Simulation summary

DFT-PBEsol run on cubic LaLuB12 (Fm-3m, #225) (remark: doubtful: the cell and its end members may not have kept one structure) finished: excess enthalpy over a mechanical mixture of Pm-3m LuB6 and Pm-3m LaB6 = 2.768 meV per atom